Simulation summary

| Crystal | Space group | Functional | ρ_calc [g/cm^3] | Mean NN distance [Å] | Cell parameter a [Å] | Unit-cell parameter c [Å] | Nb-site bond length averaged over the 4 nearest neighbours [Å] |
|---|---|---|---|---|---|---|---|
| NbSiC₂ | P6₃mc, hexagonal | PBEsol | 4.944 | 1.953 | 3.202 | 10.97 | 2.074 |